Formula	Space group	Method	Bulk modulus B [GPa]
Si6 Ta2 W1	C222	PET-MAD-S 1.6 (machine-learned potential)	178
Al1 O1 Sc2 Ti1	P4/mmm	DFT (PBEsol)	124
Cu1 La1 Mg1 Zn1	F-43m	SevenNet-l3i5 (machine-learned potential)	60
Ir1 Mg1 Ru1 Ti1	F-43m	DFT-LDA	215